Calculated properties

Formula  Symmetry  measured  Functional  Result
Ba8AgGa2  C2/m  -  r2SCAN+rVV10  cell volume per atom 47 Å3/atom
Li4YAs2  R-3m  -  r2SCAN  degree of current spin polarization (negative when minority-spin dominated) 0.00 %; lowest Drude plasma frequency in any crystal direction 3.03 eV; intraband plasma frequency maximised over crystal directions 3.40 eV; ρλ figure of merit 26.5 10⁻¹⁶ Ω m²; ρ_0λ along the optimal transport axis 23.3 10⁻¹⁶ Ω m²; ρλ figure of merit along the least favorable axis 28.4 10⁻¹⁶ Ω m²
Ba3Lu4O9  R3  -  r2SCAN  frequency of the highest optical mode at q = 0 neglecting LO–TO splitting 685 cm^-1; Raman scattering efficiency of the strongest peak in the 120–400 cm⁻¹ range 28.3 10⁻⁹ per cm and steradian; peak area of the strongest Raman mode in the 120–400 cm⁻¹ region normalized to the area of the entire spectrum 12 %; total Raman dS/dΩ (non-LO modes, 120–400 cm⁻¹) 180.2 10⁻⁹ per cm and steradian
LaPt  Cmcm  -  r2SCAN  cell volume per atom 25 Å3/atom
HfNb2C2  Immm  -  r2SCAN  B_0 214 GPa
rutile FeF2  P42/mnm  bulk modulus 100 GPa (rutile, single crystal, 298 K, isothermal, high-pressure X-ray diffraction)  r2SCAN  B_0 112 GPa
YTi2N3  I4/mmm  -  r2SCAN  formation energy from the elements -1.7 eV atom⁻¹
BaGa2Se4  Cccm  -  the study of doping limits (r2SCAN, against HSE06's band edges)  p-type pinning energy relative to the VBM 0.11 eV; E_C − E_F at the n-type doping limit -0.06 eV